First-principles data

With optB86b-vdW on r²SCAN geometries, we obtain for vacancy-mediated migration of silver in RuSi (space group Pm-3m, no. 221) (on Ru's site, paired with a vacancy of Ru) (remark: the same calculation in r2SCAN missed its lab check; may not be converged with the cell's size; an upper bound) an activation energy for diffusion with a frozen-in vacancy concentration of 3.22 eV.
With DFT-r2SCAN, we obtain for vacancy-mediated migration of palladium in NbSi2 (space group P6222, no. 180) (on Nb's site, paired with a vacancy of Nb) (remark: this method missed its lab check; an upper bound) an activation energy for diffusion with a frozen-in vacancy concentration of 4.50 eV.
Calculations on vacancy-mediated migration of beryllium in TaN (space group P-6m2, no. 187) (on N's site, paired with a vacancy of N) with RPBE on r²SCAN geometries (remark: the same calculation in r2SCAN missed its lab check; may not be converged with the cell's size) yield an activation energy for diffusion with a frozen-in vacancy concentration of 2.67 eV.
With RPBE on r²SCAN geometries, we obtain for vacancy-mediated migration of gallium in ZrB2 (space group P6/mmm, no. 191) (on Zr's site, paired with a vacancy of Zr) (remark: the same calculation in r2SCAN missed its lab check; may not be converged with the cell's size) an activation energy for diffusion with a frozen-in vacancy concentration of 4.20 eV.
With optB86b-vdW on r²SCAN geometries, we obtain for vacancy-mediated migration of gold in AlMo3 (space group Pm-3n, no. 223) (on Mo's site, paired with a vacancy of Mo) (remark: the same calculation in r2SCAN missed its lab check; an upper bound) an activation energy for diffusion with a frozen-in vacancy concentration of 2.13 eV.
Calculations on vacancy-mediated migration of tungsten in Mo3Si (space group Pm-3n, no. 223) (on Mo's site, paired with a vacancy of Mo) with DFT-r2SCAN (remark: this method missed its lab check; an upper bound) yield an activation energy for diffusion with a frozen-in vacancy concentration of 3.26 eV.
Calculations on Al migration by the vacancy mechanism in IrSi (space group Pnma) (on Si's site, paired with a vacancy of Si, axes b < a < c) with RPBE on r²SCAN geometries (remark: the same calculation in r2SCAN missed its lab check) yield an activation energy for diffusion with a frozen-in vacancy concentration of 0.95 eV.
With optB86b-vdW on r²SCAN geometries, we obtain for vacancy-mediated migration of copper in AlOs (space group Pm-3m, no. 221) (on Al's site, paired with a vacancy of Al) (remark: the same calculation in r2SCAN missed its lab check; an upper bound; a lower path may be missing) an activation energy for diffusion with a frozen-in vacancy concentration of 2.90 eV.
Calculations on vacancy-mediated migration of silicon in HfC (space group Fm-3m, no. 225) (on Hf's site, paired with a vacancy of Hf) with DFT-r2SCAN (remark: this method missed its lab check; a lower path may be missing) yield an activation energy for diffusion with a frozen-in vacancy concentration of 2.21 eV.
Calculations on vacancy-mediated migration of lanthanum in AlRh (space group Pm-3m, no. 221) (on Rh's site, paired with a vacancy of Rh) with optB86b-vdW on r²SCAN geometries (remark: the same calculation in r2SCAN missed its lab check; may not be converged with the cell's size; an upper bound) yield an activation energy for diffusion with a frozen-in vacancy concentration of 2.62 eV.
Calculations on vacancy-mediated migration of cadmium in TiSi2 (space group Cmcm, no. 63) (on Si's site, paired with a vacancy of Si, axes a < c < b) with PBEsol on r²SCAN geometries (remark: the same calculation in r2SCAN missed its lab check) yield an activation energy for diffusion with a frozen-in vacancy concentration of 0.64 eV.
With PBEsol on r²SCAN geometries, we obtain for vacancy-mediated migration of vanadium in TiSi (space group Pnma, no. 62) (on Ti's site, paired with a vacancy of Ti, axes b < c < a) (remark: the same calculation in r2SCAN missed its lab check) an activation energy for diffusion with a frozen-in vacancy concentration of 3.33 eV.
Calculations on vacancy-mediated migration of beryllium in TiC (space group Fm-3m, no. 225) (on C's site, paired with a vacancy of C) with optB86b-vdW on r²SCAN geometries (remark: the same calculation in r2SCAN missed its lab check) yield an activation energy for diffusion with a frozen-in vacancy concentration of 2.00 eV.
With RPBE on r²SCAN geometries, we obtain for vacancy-mediated migration of iridium in TaSi2 (space group P6222, no. 180) (on Si's site, paired with a vacancy of Si) (remark: the same calculation in r2SCAN missed its lab check) an activation energy for diffusion with a frozen-in vacancy concentration of 0.64 eV.
Calculations on vacancy-mediated migration of platinum in AlIr (space group Pm-3m, no. 221) (on Al's site, paired with a vacancy of Al) with DFT-r2SCAN (remark: this method missed its lab check; the ideal crystal is unstable in this method; may not be converged with the cell's size; an upper bound) yield an activation energy for diffusion with a frozen-in vacancy concentration of 2.90 eV.
With DFT-r2SCAN, we obtain for Bi migration by the vacancy mechanism in WC (space group P-6m2) (on W's site, paired with a vacancy of W) (remark: this method missed its lab check) an activation energy for diffusion with a frozen-in vacancy concentration of 3.25 eV.
Calculations on vacancy-mediated migration of iron in NbN (space group P-6m2, no. 187) (on N's site, paired with a vacancy of N) with optB86b-vdW on r²SCAN geometries (remark: the same calculation in r2SCAN missed its lab check) yield an activation energy for diffusion with a frozen-in vacancy concentration of 1.27 eV.
With PBEsol on r²SCAN geometries, we obtain for vacancy-mediated migration of calcium in ZrSi2 (space group Cmcm, no. 63) (on Si's site, paired with a vacancy of Si, axes c < a < b) (remark: the same calculation in r2SCAN missed its lab check) an activation energy for diffusion with a frozen-in vacancy concentration of 0.71 eV.
With DFT-r2SCAN, we obtain for vacancy-mediated migration of yttrium in AlSc (space group Pm-3m, no. 221) (starting from Y on Al's site and a vacancy of Al, whose lowest pair has Y moved to Sc's site) (remark: this method missed its lab check; the whole cell distorts, so it may depend on the cell's size; an upper bound) an activation energy for diffusion with a frozen-in vacancy concentration of 2.53 eV.
Calculations on vacancy-mediated migration of calcium in AlRu (space group Pm-3m, no. 221) (on Ru's site, paired with a vacancy of Ru) with PBEsol on r²SCAN geometries (remark: the same calculation in r2SCAN missed its lab check; an upper bound) yield an activation energy for diffusion with a frozen-in vacancy concentration of 1.97 eV.
Calculations on vacancy-mediated migration of manganese in Al3Ni2 (space group P-3m1, no. 164) (on Ni's site, paired with a vacancy of Ni) with DFT-r2SCAN (remark: this method missed its lab check; the whole cell distorts, so it may depend on the cell's size) yield an activation energy for diffusion with a frozen-in vacancy concentration of 2.50 eV.
With optB86b-vdW on r²SCAN geometries, we obtain for Os migration by the vacancy mechanism in NbC (space group Fm-3m) (on C's site, paired with a vacancy of C) (remark: the same calculation in r2SCAN missed its lab check) an activation energy for diffusion with a frozen-in vacancy concentration of 2.31 eV.
Calculations on vacancy-mediated migration of yttrium in TiB2 (space group P6/mmm, no. 191) (on Ti's site, paired with a vacancy of Ti) with PBEsol on r²SCAN geometries (remark: the same calculation in r2SCAN missed its lab check; may not be converged with the cell's size) yield an activation energy for diffusion with a frozen-in vacancy concentration of 6.09 eV.
With optB86b-vdW on r²SCAN geometries, we obtain for Ni migration by the vacancy mechanism in ZrC (space group Fm-3m) (on C's site, paired with a vacancy of C) (remark: the same calculation in r2SCAN missed its lab check) an activation energy for diffusion with a frozen-in vacancy concentration of 2.57 eV.
Calculations on vacancy-mediated migration of scandium in Al3Ru2 (space group I4/mmm, no. 139) (on Al's site, paired with a vacancy of Al) with optB86b-vdW on r²SCAN geometries (remark: the same calculation in r2SCAN missed its lab check; an upper bound) yield an activation energy for diffusion with a frozen-in vacancy concentration of 1.08 eV.
With PBEsol on r²SCAN geometries, we obtain for vacancy-mediated migration of magnesium in Ti5Si3 (space group P63/mcm, no. 193) (on Ti's site, paired with a vacancy of Ti) (remark: the same calculation in r2SCAN missed its lab check; a structure wasn't relaxed in its final electronic state) an activation energy for diffusion with a frozen-in vacancy concentration of 2.65 eV.
With RPBE on r²SCAN geometries, we obtain for vacancy-mediated migration of magnesium in NbB2 (space group P6/mmm, no. 191) (on Nb's site, paired with a vacancy of Nb) (remark: the same calculation in r2SCAN missed its lab check) an activation energy for diffusion with a frozen-in vacancy concentration of 6.05 eV.
With RPBE on r²SCAN geometries, we obtain for vacancy-mediated migration of iridium in AlV2C (space group P63/mmc, no. 194) (on Al's site, paired with a vacancy of Al) (remark: the same calculation in r2SCAN missed its lab check) an activation energy for diffusion with a frozen-in vacancy concentration of 1.09 eV.
Calculations on vacancy-mediated migration of rhenium in Pd2Si (space group P-62m, no. 189) (on Pd's site, paired with a vacancy of Pd) with optB86b-vdW on r²SCAN geometries (remark: the same calculation in r2SCAN missed its lab check) yield an activation energy for diffusion with a frozen-in vacancy concentration of 1.21 eV.
With DFT-r2SCAN, we obtain for vacancy-mediated migration of osmium in HfB2 (space group P6/mmm, no. 191) (on Hf's site, paired with a vacancy of Hf) (remark: this method missed its lab check; may not be converged with the cell's size; an upper bound) an activation energy for diffusion with a frozen-in vacancy concentration of 4.73 eV.
Calculations on vacancy-mediated migration of manganese in Nb2N (space group P-31m, no. 162) (on Nb's site, paired with a vacancy of Nb) with optB86b-vdW on r²SCAN geometries (remark: the same calculation in r2SCAN missed its lab check) yield an activation energy for diffusion with a frozen-in vacancy concentration of 2.33 eV.
Calculations on vacancy-mediated migration of palladium in AlTa2C (space group P63/mmc, no. 194) (on Al's site, paired with a vacancy of Al) with RPBE on r²SCAN geometries (remark: the same calculation in r2SCAN missed its lab check) yield an activation energy for diffusion with a frozen-in vacancy concentration of 0.82 eV.